Calculations on Bi₂MgO₆Ti (112̄0) (space group R3̄) (11.3 Å film) with LAK yield an ionization potential of 5.90 eV.
With revPBE, we obtain for the point defect In_Hf in Ge₂HfSn (space group R3m) (1 in 7) a density of states within about 0.4 eV of the Fermi level of 0.325 states/eV per atom.
Calculations on the (001) face of LiAlO₂ (lithium metaaluminate) (space group P4₁2₁2) (6.3 Å film) with HSE yield a calculated smallest direct gap of 5.470 eV.
With PET-OMat-S (machine-learned potential), we obtain for a neutral Se-on-Sb antisite (next to 3 Se and 3 Te) in a sheet of BiSb3Se3Te3 (20-atom cell, from the pure elements) a formation energy of 1.11 eV.